When Co2PdSi2 (space group P3m1, trigonal) is calculated with PET-OMat-S (machine-learned potential) (remark: without LO-TO splitting), the highest Γ-point phonon frequency is 383 1/cm.
We ran SevenNet-0 (machine-learned potential) on La2LiNbO6 (space group P21/c, monoclinic) and found that its K_0 is 95 GPa.
When MoRu6 (space group C2/m, monoclinic) (-1.6% biaxial strain in the (001) plane) is calculated with GFN1-xTB (tight binding), the strain energy per atom is 7.160 meV per atom and the ⟨σ_∥⟩ (tension positive) is -4.962 GPa.
When M'-LuO4Ta (+1.5% biaxial strain in the (010) plane) is calculated with r²SCAN, the maximum first-shell O–neighbour separation r_max is 1.985 angstrom and the ε_⊥ (normal to the (010) plane) is -1.656 %.
When alpha-F2Kr (space group I4/mmm, tetragonal) (at 2 GPa) is calculated with HSE06+D3, the electron band mass is 0.99 m0.
When MnPd6Au2 (space group C2/m) is calculated with PBEsol, the volume is 15 Å^3/atom.
When F2GaO8P2Sr2 (space group P21/c, monoclinic) (+0.75% biaxial strain in the (001) plane) is calculated with PBEsol, the strain energy per atom is 0.641 meV per atom and the ⟨σ_∥⟩ (tension positive) is 1.046 GPa.
When NiRu2 (space group Pnma, orthorhombic) is calculated with vdW-DF2, the average DOS within approximately ±0.4 eV of the Fermi level is 1.215 states/eV per atom.